Computed values

MnFe5Ni6 (C2/m), (100) surface, 12.2 Å film
functional: DFT-PBEsol
E_surf: 2.56 J m⁻²

tetragonal Zr8Cu (No. 139), (100) facet, 9.5 Å thick layer
functional: hybrid DFT (HSE06)
remark: doubtful: it includes the strain energy of another functional's geometry
E_surf: 1.83 J m⁻²

tetragonal Ru2Al3 (No. 139), Li_Ru defect, site fraction 1/18
functional: hybrid DFT (HSE06)
DOS near EF (about ±0.4 eV): 0.199 states/eV per atom

monoclinic ordered AgInS0.5TeSe0.5 (No. 5)
functional: hybrid DFT (HSE06)
mean nearest-neighbour (NN) distance of tellurium for a coordination number of 4: 2.790 Å
mean nearest-neighbour (NN) distance of selenium for a coordination number of 4: 2.682 Å

Sr2Pd4As3 (I-4m2), (100) surface, 8.5 Å film
functional: HSE12s
remark: doubtful: it includes the strain energy of another functional's geometry
E_surf: 1.02 J m⁻²

orthorhombic ScPt2Si (No. 63), (010) facet, 9.8 Å thick layer
functional: DFT (r2SCAN)
WF: 3.62 eV

hexagonal Ta2Mn3Si (No. 194), (10-10) facet, 4.2 Å thick layer
functional: HISS
remark: doubtful: it includes the strain energy of another functional's geometry
E_surf: 2.35 J m⁻²

triclinic LaIrZn11 (No. 2), Va_Zn[0] defect (next to 1 Ir, 1 La and 12 Zn), relative to the pure elements, supercell of 26 atoms
functional: hybrid DFT (HSE06)
remark: doubtful: it includes the strain energy of another functional's geometry
formation energy E_f: 1.17 eV

orthorhombic ordered Ga0.2Al0.8P0.2As0.8 (No. 44), (100) facet, 4.0 Å thick layer
functional: hybrid DFT (HSE06)
calculated bandgap: 2.71 eV

Na4NpO5 (I4/m)
functional: PBE0
calculated HOMO-LUMO energy gap ΔEHL: 4.796 eV
maximum atom-resolved spin moment: 0.994 μB

CdSnGePAs (P1), Te substituting for As, 1 in 7
functional: optPBE-vdW
remark: doubtful: it includes the strain energy of another functional's geometry
energy of substitution: 0.08 eV

monoclinic ordered W0.5Mo0.5S2 (No. 7)
functional: rev-vdW-DF2
formation energy: -1.01 eV atom⁻¹